DFT results

crystal	space group	theory	result	lab value
hcp yttrium	P63/mmc	RPBE	spin moment of Y 0.00 μB	-
B1 Fe14 Y2	P42/mnm	r²SCANh	spin moment of Y 0.46 μB; spin moment of Fe 3.11 μB; spin moment of B 0.29 μB	ordered moment = 2.8 μB (for Fe, 8j2 site, neutron diffraction)